formula	space group	theory	remark	E$_{f}$ [eV per atom]	expt.
In$_{3}$Sb$_{3}$SeTe$_{5}$S$_{3}$	Cm	MS2	doubtful: it includes the strain energy of another functional's geometry	-0.26	-
NiSe	P4/nmm	optB86b-vdW	doubtful: it includes the strain energy of another functional's geometry	-0.22	NiSe (phase not stated): formation enthalpy -14.1 kcal/mol (298 K)
SrCa$_{2}$PbO	P4/mmm	PBE+D3(BJ)	-	-1.59	-
Ni$_{8}$Ge$_{5}$Si$_{3}$	Pm	PW91	doubtful: it includes the strain energy of another functional's geometry	-0.36	-
Pb$_{2}$Ge$_{2}$Se$_{2}$STe$_{3}$	Cm	r2SCAN meta-GGA	doubtful: it includes the strain energy of another functional's geometry	-0.14	-
Hf2ZrGeSi2N8	C2	AM05	doubtful: it includes the strain energy of another functional's geometry	-1.09	-
Ca$_{2}$CuO$_{2}$Br$_{2}$	I4/mmm	MACE-MPA-0 (machine-learned potential)	doubtful: it includes the strain energy of another functional's geometry	-2.05	-
Al$_{4}$PSb$_{3}$	Amm2	DFT (PBEsol)	-	-0.17	-